Computed values

Nb-site Ce (Ce_{Nb}) in niobium monoxide (NbO) (space group Pm-3m) (site fraction 1/12) was studied in r2SCAN, where its substitution energy equals 0.2 eV.
Within HSE06, a (100) slab of LaYSbO2 (space group I4mm) (3.9 Å thick layer) is found to have a density of states within about 0.2 eV of the Fermi level of 0.352 states/eV per atom.
CaPdO3 (space group Cmcm) was studied in LDA, where its formation energy equals -1.9 eV per atom.
Sr3Zn3Ga (space group P-1) was studied in HSE06 (remark: doubtful: it includes the strain energy of another functional's geometry), where its formation energy equals -0.2 eV per atom.
Within MACE-MPA-0+D3(BJ) (machine-learned potential), Lu2ScCuO6 (space group P-1) is found to have a shear modulus (Hill average) of 76.09 GPa, a Young's modulus (Hill average) of 199.1 GPa, a highest zone-centre vibration of the computed cell of 639.2 cm⁻¹, an energy of mixing from Lu3CuO6 and Sc3CuO6 in the P-1 structure of -3.354 meV/atom, a Poisson's ratio (Hill average) of 0.308 and a longitudinal speed of sound in a polycrystal of 5.918 km/s.
Neutral interstitial F (F_{i}) in Cd2ZnS2Se (space group P3m1) (pure-element reservoirs, 24-atom supercell) was studied in WC (remark: doubtful: it includes the strain energy of another functional's geometry), where its formation energy equals -1.8 eV.
MoRh (space group P4/mmm) was studied in r2SCAN, where its volume equals 14 Å³ per atom.
Within WC, a (11-20) slab of Ca2AuO2Br (space group R-3m) (7.5 Å thick layer) is found to have an electron affinity of 1.4 eV.
Within GFN1-xTB (tight binding), Ge-site P (P_{Ge}) (site 2 of 5) in Ge7C (space group Pmm2) (dopant: P, 3.57%) is found to have a density of states within about 0.4 eV of the Fermi level of 0.117 states/eV per atom.
A neutral Ni antisite on the Hf site (Ni_{Hf}) in Hf3Zr3NiSb2 (space group P31m) (pure-element reservoirs, 27-atom supercell) was studied in r2SCAN, where its formation energy equals 1.3 eV.
Within TASK, a (11-20) slab of NiSiP2 (space group P3m1) (3.4 Å thick layer) is found to have a density of states within about 0.2 eV of the Fermi level of 0.575 states/eV per atom.
Within PBEsol, Ge-site Ga (Ga_{Ge}) (site 5 of 8) in Sn3Ge8Si3 (space group Cm) (site fraction 1/16) (remark: doubtful: it relaxed to a cell whose proportions differ from the given one's by over 8%) is found to have a density of states within about 0.4 eV of the Fermi level of 0.132 states/eV per atom.
Within rMS-RPBEl, Ti-site Bi (Bi_{Ti}) in hexagonal titanium diboride (site fraction 1/8) is found to have a density of states within about 0.4 eV of the Fermi level of 0.220 states/eV per atom.
The (100) surface of Au3Cu (space group I4/mmm) (5.9 Å film) was studied in HSE06 (remark: doubtful), where its density of states within about 0.2 eV of the Fermi level equals 0.273 states/eV per atom.
A sheet of Sn4TeS7 (space group P3m1) (1 layer) was studied in HSE06+D3 (remark: doubtful), where its ionization energy equals 6.8 eV.
Within LDA, a (11-20) slab of NaBC (space group P63/mmc) (8.4 Å thick layer) is found to have an electron affinity of 2.2 eV.
Zn-site Li (Li_{Zn}) in Hg3ZnSTe3 (space group R3m) (site fraction 1/4) was studied in optPBE-vdW (remark: doubtful: it includes the strain energy of another functional's geometry), where its substitution energy equals -0.5 eV.
Mg7AuC12 (space group P1) (two dopants in close proximity) was studied in HSE06, where its computed widest gap near the Fermi level equals 0.922 eV and its computed gap between filled and empty levels equals 0.922 eV.
Within vdW-DF-cx, Ti3S5Te (space group P3m1) is found to have a density of states within about 0.4 eV of the Fermi level of 0.402 states/eV per atom.
Within PBEsol, GaAl4N2P3 (space group I-4m2) is found to have a computed band gap of 0.0 eV.
Within r2SCAN, Mg-site Ca (Ca_{Mg}) (site 1 of 2) in Mg2WMoO6 (space group R3) (site fraction 1/8) is found to have a lattice constant a of 5.222 Å, a lattice constant c of 14.11 Å, a mean distance from the doped site to its 6 nearest neighbours of 2.324 Å and a change in volume per atom of 1.891 %.
Within LDA, the (001) surface of CdAs2 (space group P41212) (15.4 Å film) is found to have an ionization energy of 4.9 eV.
Within PBEsol, the (11-20) surface of AuGa (space group P63/mmc) (5.8 Å film) is found to have a work function of 4.4 eV.
Within HSE06+D3, Mo3S5Te (space group Cm) is found to have a computed smallest direct gap of 2.111 eV.